Computed values

r2SCAN ΔSCF on r2SCAN+rVV10 geometries predicts that an O atom (bonded to C) of intact adsorbed CO on hydroxylated monoclinic HfO2(-111), with 2.3 terminal OH and 2.3 bridging OH per nm² (coverage 0.76 per nm²) (remark: not checked against measurements) has an initial-state contribution to the O 1s core-level shift relative to O bonded to C in gas-phase CO of 0.54 eV. r2SCAN ΔSCF on r2SCAN+rVV10 geometries gives a surface O atom (bonded to Cl of the adsorbate; 1.3 Å above the adsorbate-free surface's top heavy atom) beside reacted ClF3 (split into ClFO (with O from the slab, with no bond to the surface) and 2 × F (on Si)) on dehydrated amorphous SiO2 with strained, exposed Si sites and 1.4 free OH/nm² (coverage = 0.69/nm2) (remark: its lab check passed, but had no case like this; one small patch, and a learned potential made the glass; the surface is metastable, as it has a lower form; other products may be lower) an initial-state part of BE(O 1s) − BE(substrate O 1s) of 1.67 eV. r2SCAN ΔSCF on r2SCAN+rVV10 geometries predicts that an O atom (bonded to C, and to Si of the surface; O-C 1.20 Å, O-surface Si 1.95 Å) of intact adsorbed Cr(CO)6 on clean Si(100)-p(2×2) with buckled dimers (coverage = 0.85/nm2) (remark: not checked against measurements) has an initial-state contribution to the O 1s core-level shift relative to O bonded to C in gas-phase Cr(CO)6 of 0.84 eV. r2SCAN ΔSCF on r2SCAN+rVV10 geometries gives a surface O atom (bonded to 2 La, and to Hf of the adsorbate; 0.2 Å below the adsorbate-free surface's top heavy atom; one of 2 alike) beside the adsorbed product of the step O-H* + O-Hf(NMe2)3* → (O)2Hf(NMe2)2* + HNMe2 (earlier: Hf(NMe2)4 binds at O-H and loses NMe2 as HNMe2) on hydroxylated h-La2O3(0001) with 10.0 OH nm⁻² (coverage = 0.83/nm2) (remark: its lab check passed, but had no case like this; one of several forms of this termination; the surface is metastable, as it has a lower form; the substrate's O line converged slowly; the product may have lower forms) an initial-state part of BE(O 1s) − BE(substrate O 1s) of 0.13 eV.